First-principles data

Q: What does DFT (r2SCAN) give for K2TeOF4 (021) in Cmcm (outermost layer K, subsurface KOF2, from the bulk band edges)?
A: The CBM depth below vacuum is 0.85 eV.